Calculated properties

According to HSE06 hybrid DFT, the (11-20) facet of STeY2 (#194) (slab thickness = 6.0 Å) (remark: doubtful: it includes the strain energy of another functional's geometry) has a surface energy γ of 0.90 J/m².

At the r2SCAN meta-GGA level, O6ReSr3 (#87) shows a ρ of 6.171 g/cm^3, a mean distance to the closest neighbouring atom of 2.098 Å, an a of 5.837 Å, a length of lattice vector c of 8.609 Å and an average distance between Sr and its 6 nearest neighbours of 2.605 Å.